Mg2CdHg3Te6 (C2, no. 5) by PET-MAD-S 1.6+D3(BJ) (machine-learned potential) → bulk modulus 40 GPa
TaNbP2 (Pmm2, no. 25) by SevenNet-0 (machine-learned potential) → bulk modulus 193 GPa
Ta2VSi6 (C222) by PET-MAD-S 1.6 (machine-learned potential) → bulk modulus 169 GPa
ZrW3O8 (P1, no. 1) by SevenNet-0 (machine-learned potential) (remark: doubtful: it relaxed to a cell whose proportions differ from the given one's by over 8%) → bulk modulus 168 GPa
Na4SiGeO6 (Cm, no. 8) by DFT-PBE → bulk modulus 57 GPa
Ge5C3 (P-43m, no. 215) by DFT (LDA) → bulk modulus 146 GPa
altaite (lead telluride) by DFT (LDA) → bulk modulus 49 GPa [experiment: bulk modulus 38.9 GPa (6-coordinated)]
TaNbAs2 (Imm2) by PET-MAD-S 1.6 (machine-learned potential) → bulk modulus 155 GPa